{"compound": "freestanding HfO2 membrane with (101) faces and 5 cation layers, derived from the tetragonal P42/nmc polymorph", "system": "orientation given for a 3.6 × 3.6 × 5.2 Å bulk cell, uncapped film at its equilibrium in-plane lattice constants, areas referred to the as-cut film", "method": "r2SCAN+rVV10", "remark": "not checked against measurements; the film left that phase as it relaxed, and what it became depends on the search", "lower principal in-plane strain from the bulk's lattice (positive if tensile) [%]": -9.10, "higher principal in-plane strain from the bulk's lattice (positive if tensile) [%]": -5.49, "energy gained by relaxing the in-plane lattice [meV per cation]": 127.2}